Computed values

We ran r²SCAN on Cr substituting for Fe (next to 8 Fe) in Fe6Si (R-3m) (1 in 24) (remark: doubtful) and found that its lattice constant a is 4.023 angstrom, its c is 17.22 angstrom, its mean distance between the dopant and its 8 nearest neighbours is 2.479 angstrom and its change in average atomic volume is 0.206 %.
We ran r2SCAN+rVV10 on a Mn₂SbVO₆(010) slab (No. 14) (5.4 Å film) (remark: not the ground state) and found that its valence band maximum below the vacuum level is 6.04 eV.